crystal, symmetry, case, theory, remark, result
amorphous indium gallium zinc oxide with an atomic ratio of In:Ga:Zn = 2:1:2, -, "O atom (neighbours Ga at 1.84 Å (which has 4 O), In at 2.13 Å (4 O), In at 2.19 Å (6 O); 3.82 Å from the defect) at an O vacancy holding one H (charge 0; as H on metal; the missing O was bonded to 2 In and 1 Zn; nearest metals Zn at 1.8 Å, In at 2.2 Å, In at 2.3 Å, Zn at 2.9 Å and Ga at 3.5 Å)", r2SCAN, a learned potential made the glass; it may ionize in a larger cell; this form is never the stable one in HSE06, s-orbital spin population in the atom's PAW sphere 0.010 electrons; p-electron spin moment of the atom within its PAW sphere 0.059 electrons
complexation reaction [Rh(H2O)6]³⁺ + C2O4²⁻ = [Rh(C2O4)(H2O)4]⁺ + 2 H2O in water, -, "ligand, in any protonation state: oxalate", ωB97M-V/SMD//B3LYP-D4 with no outer waters, this method missed its lab check; the method's mean absolute error on like measurements is 9.3 log units, log K for binding at 25 °C 27.9; standard Gibbs free energy of reaction at 25 °C -159.5 kJ/mol
t-phase HfO2 (space group P42/nmc) with 12.5 cation% Sc and 6.25 cation% Mo, -, "fully relaxed, single Hf26Sc4Mo2O64 SQS", LDA, "the same calculation in r2SCAN+rVV10 missed its lab check; the tetragonal cell is distorted, and is tetragonal only on average", "mean strain-clamped static permittivity, electronic plus ionic 31.6; lowest principal static κ at fixed strain 22.9; intermediate principal low-frequency dielectric constant at constant strain, ionic plus electronic 32.0; largest principal static dielectric constant at fixed strain 39.8"
an extra Hf atom in amorphous Si3N4, -, "charge +4, Fermi level at mid-gap, mean over cells' lowest sites", r²SCAN+rVV10 on r²SCAN geometries, not checked against measurements; a learned potential made the glass; the guest binds to a flaw of the glass in some cells, E_sol (ref. bulk Hf) 2.33 eV; incorporation energy relative to an isolated Hf atom -4.35 eV
zinc blende gallium arsenide, #216, "Au interstitial defect, 1E20 defects/cc, defect charge +1, free-carrier scattering off", HSE06 (partly with r²SCAN force constants) + T-matrix and Boltzmann transport, "the same calculation in r2SCAN missed its lab check on dopants that give free carriers; the defect's scattering is probably a little low; rough, as an atom is too loosely held to be harmonic", ⟨τph-def⁻¹⟩ at 0.5 THz (IFC perturbation only) 0.071 ns⁻¹; ⟨τph-def⁻¹⟩ at 1 THz (IFC perturbation only) 1.7 ns⁻¹; ⟨τph-def⁻¹⟩ at 1.5 THz (IFC perturbation only) 39 ns⁻¹; ⟨τph-def⁻¹⟩ at 2 THz (IFC perturbation only) 80 ns⁻¹; ⟨τph-def⁻¹⟩ at 3 THz (IFC perturbation only) 78 ns⁻¹; ⟨τph-def⁻¹⟩ at 4 THz (IFC perturbation only) 82 ns⁻¹
amorphous ternary oxide containing indium and gallium in a mole ratio of 1 to 5, -, "O atom (bonded to 3 Ga at 1.82 to 2.05 Å), melt-quench model no. 3, without defects", LAK on r²SCAN geometries, such values missed their lab check; a learned potential made the glass, ¹⁷O quadrupole coupling C_Q (eQV_zz/h) 4.61 MHz
amorphous ternary oxide containing indium and gallium in a mole ratio of 3 to 1, -, "In atom (bonded to 5 O; 3.54 Å from the defect) at interstitial H (charge -1; as a hydroxyl; nearest metals Ga at 2.4 Å, In at 2.4 Å, In at 2.5 Å, In at 2.7 Å and In at 3.5 Å)", HSE06 on r²SCAN geometries, "such values missed their lab check, which had only other elements; a learned potential made the glass; metals trap two of the electrons, and in HSE06 such forms are almost never as stable as charge +1; includes a lasting rearrangement of the glass", ¹¹⁵In NMR quadrupolar coupling parameter C_Q -208 MHz
Al7InN8, #8, "In-site Pd, atomically ordered alloy", HSE06, less sure for a partly filled d or f shell; a charge may not be stable; the host's gap may be too narrow, (+1/+2) defect level above the top of the valence band 0.22 eV; (+1/+2) defect level below the bottom of the conduction band 4.32 eV; (-3/-2) defect level above the top of the valence band 4.33 eV; (-3/-2) defect level below the bottom of the conduction band 0.21 eV